Computed values

Formula	Symmetry	Theory	Result
La2RhRuO8	P-1	r2SCAN	number of 4d electrons per ruthenium atom in filled states 5.5; barycentre of the filled part of the Ru 4d band referenced to the valence band edge E_v -4.37 eV; number of 2p electrons per oxygen atom in filled states 4.7; barycentre of the filled part of the O 2p band referenced to the valence band edge E_v -3.00 eV
BaAu2GaGe	P4/nmm	r2SCAN	number of 5p electrons per barium atom in filled states 6.0; mean energy of the filled barium 5p states measured from the Fermi level -13.37 eV; number of 5d electrons per gold atom in filled states 9.6; mean energy of the filled gold 5d states measured from the Fermi level -4.87 eV; number of 4s electrons per gallium atom in filled states 1.4; mean energy of the filled gallium 4s states measured from the Fermi level -6.06 eV
K3InNp2O9	P-3m1	r²SCAN+U	number of 6d electrons per neptunium atom in filled states 1.7; barycentre of the filled part of the Np 6d band referenced to the valence band edge E_v -3.02 eV; number of 5f electrons per neptunium atom in filled states 3.5; barycentre of the filled part of the Np 5f band referenced to the valence band edge E_v -1.46 eV; number of 2p electrons per oxygen atom in filled states 4.7; barycentre of the filled part of the O 2p band referenced to the valence band edge E_v -1.91 eV
half-doped lanthanum strontium manganite	I-42m	r²SCAN+U	number of 2p electrons per oxygen atom in filled states 5.0; mean energy of the filled oxygen 2p states measured from the Fermi level -3.49 eV